GGA-PBEsol run on MnPt2Al4 (R-3m) finished: net moment = 0.28 μB per atom
MS1 run on tetragonal CrIr2 (I4/mmm), in the CrPt2 lattice finished: net moment = 0.00 μB per atom